First-principles data

We ran MACE-MPA-0 (machine-learned potential) on Ca2WO5 (calcium tungsten oxide) [C2/c, #15] and found that its shear modulus (Hill average) is 53.80 GPa, its Young's modulus (Hill average) is 131.4 GPa, its highest zone-centre vibration of the computed cell is 829.3 cm⁻¹, its Poisson's ratio (Hill average) is 0.221, its longitudinal speed of sound in a polycrystal is 5.383 km/s and its transverse speed of sound in a polycrystal is 3.221 km/s.
Measurements on SnSe2 (P-3m1) find a formation enthalpy of -124.7 kJ/mol (298 K). We ran HSE06+D3(BJ) on 1T-SnSe2 [P-3m1, #164] (remark: doubtful: it includes the strain energy of another functional's geometry) and found that its formation energy is -0.43 eV per atom.
We ran r²SCAN on Mn6Zn2CN [Fm-3m, #225] (remark: doubtful: two programs disagree under PBEsol) and found that its net magnetic moment is 2.07 μB per atom.
We ran HSE06 on CaIn2Te4 (calcium indium telluride) [I4/m, #87] and found that its theoretical band gap is 1.84 eV.
When Mg2BiN (magnesium bismuth nitride) [R-3m, #166] is calculated with PET-OMat-S (machine-learned potential), the shear modulus (Hill average) is 26.82 GPa, the Young's modulus (Hill average) is 71.23 GPa, the elastic constant C11 is 168.8 GPa, the elastic constant C12 is 71.75 GPa, the elastic constant C13 is 4.60 GPa and the elastic constant C33 is 140.5 GPa.
When Mg4SO3 [Amm2, #38] is calculated with SCAN+rVV10, the mean electron effective mass is 0.34 electron masses.
When In2AlN3 (indium aluminum nitride) [P3m1, #156] is calculated with r²SCAN, the volume is 13.8 Å³ per atom.
We ran PET-OMat-S (machine-learned potential) on Ag4Cd2InGa [Cmmm] (remark: without LO-TO splitting) and found that its highest zone-center phonon frequency is 147 cm⁻¹.
We ran r²SCAN on MgZn3Se2Te2 [P3m1, #156] (remark: doubtful) and found that its lattice thermal conductivity along the c axis at 300 K is 6.602 W/(m K).
When TiZr2Pt [Ama2] is calculated with PET-OMAD-S (machine-learned potential), the shear modulus (Hill average) is 55.58 GPa, the Young's modulus (Hill average) is 146.6 GPa, the Poisson's ratio (Hill average) is 0.319, the longitudinal speed of sound in a polycrystal is 4.632 km/s, the transverse speed of sound in a polycrystal is 2.390 km/s and the elastic Debye temperature is 303.2 K.
We ran r²SCAN on AgCuCdSiTe4 [I-4, #82] and found that its mean electron effective mass is 0.08 electron masses.
We ran optPBE-vdW on AlB2N3 [P3m1, #156] (+1% uniaxial strain along [11-20]) and found that its energy relative to the unstrained cell is 1.010 meV/atom and its uniaxial stress, positive in tension is 4.458 GPa.